| compound | system | theory | remark | shortest adsorbate–surface H–As distance [Å] |
|---|---|---|---|---|
| atomic H adsorbed on GaAs(100)-(2×2), ending in As dimers with one H each | at an adsorbate coverage of 0.78 per square nanometre | r2SCAN+rVV10 | at best metastable, as a reacted form is lower in r2SCAN+rVV10; a bond of the surface opens | 1.51 |
| hydrogen adatom on the clean InAs (110) surface | at an adsorbate coverage of 0.64 per square nanometre | r2SCAN+rVV10 | - | 1.51 |